First-principles data

formula  system  functional  remark  initial-state part of the Al 2p3/2 shift (relative to Al bonded to 3 C in gaseous AlEt3) [eV]
hydroxylated h-La2O3(0001) with 10.0 OH nm⁻²  Al atom (in C2H6AlO; bonded to O and C, and to 2 O of the surface) of the adsorbed product of the step O-AlEt2* + H2O → O-AlEt(OH)* + C2H6 (earlier: AlEt3 monomer binds at O-H and loses Et as C2H6), at a coverage of 0.83/nm²  r2SCAN ΔSCF on r2SCAN+rVV10 geometries  not checked against measurements; one of several forms of this termination; the surface is metastable, as it has a lower form; the product may have lower forms  -1.05